| Formula | System | Functional | Remark | Result |
|---|---|---|---|---|
| amorphous HfO2 with 6.7 OH/nm² | reaction [CH3O3S]* + HfCl4 → Cl* + [CH3O3S]HfCl3* at a full inhibitor layer of methanesulfonic acid (bound by MeSO3H + OH* → CH3SO3* + H2O; 4.2 per nm²), less one molecule per cell,, 1.19 nm² supercell | r2SCAN+rVV10 | one patch of a glass that a learned potential made; other bonds change too; the reference layer relaxed to a lower form | Bader charge of the reacting O atom at the transition state -1.42 e; Bader charge of the reacting Cl atom at the transition state -0.66 e |
| Cd-substituted ZnO in the layered hexagonal phase, kept flat, with Cd at 33.3% cation-site occupancy | unstressed, disorder represented by a single Zn32Cd16O48 quasirandom cell | HSE06 on r2SCAN+rVV10 geometries | not checked against measurements | energy relative to the wurtzite phase 113.9 meV per formula unit |
| second transition state in the aqueous cleavage of the Ge-Ge bond of GeF3-GeH3 (a cluster model of germanium) by water | 3 further explicit waters, in pure water, associative path; at this point: Ge-O forms | ωB97M-V/SMD//B3LYP-D4 | - | Ge-Ge Wiberg bond order (bond to the leaving group) 0.90; intrinsic atomic orbital charge on the central Ge 1.43 e; intrinsic atomic orbital charge on the leaving Ge 0.32 e; Ge-O Wiberg bond order (forming bond) 0.15 |
| isolated Ag atom on substrate-free 1T-ZrS2 single layer with a cross-layer S vacancy pair on nearest-neighbour top and bottom sites | at the energy maximum along the penetration reaction coordinate | r2SCAN+rVV10 | - | distance from the sheet's mid-plane 0.09 Å; Bader charge of Ag -0.43 e; Hirshfeld moment of Ag 0.01 μB; net spin moment 1 μB; shortest Ag-Zr distance 2.62 Å; shortest Ag-S distance 2.65 Å |